Computed values

| Compound | Symmetry | Case | Functional | Remark | Surface formation energy [J/m^2] |
|---|---|---|---|---|---|
| intermetallic BaPtSn3 | I4mm | (103) surface plane | r²SCAN | - | 0.71 |
| CaCu2Si2 | I4/mmm | (101) surface | r²SCAN | - | 1.29 |
| dilithium cyanamide | I4/mmm | (100) surface plane | r2SCAN+rVV10 | - | 0.50 |
| Ir4Hg2B3 (iridium mercury boride) | Amm2 | (001) surface plane, another termination | r2SCAN+rVV10 | perhaps lowered by a distortion | 0.79 |